Calculated properties

bare W(110) vs. amorphous Si<sub>3</sub>N<sub>4</sub>, NH<sub>2</sub> and NH densities 4.3 and 4.3 nm⁻², initial uptake of dichlorobis(cyclopentadienyl)hafnium after the inhibitor (dimethylamino)trimethylsilane (100 Pa; a layer with a one-molecule gap in each cell wherever it stays), precursor at 10 Pa
functional: transition-state theory on optB88-vdW//r²SCAN+rVV10 (no better than guessing on published processes)
remark: r2SCAN+rVV10 missed its lab check on sticking probabilities; first steps on ideal surfaces, not a film's selectivity; one patch of a glass that a learned potential made; the reference surface relaxed to a lower form; the slab has a lower form; this approach missed its lab check on selectivity; uptake on W(110) may be too high
orders of magnitude by which uptake on W(110) is faster than on Si<sub>3</sub>N<sub>4</sub> at 150 °C: 6.1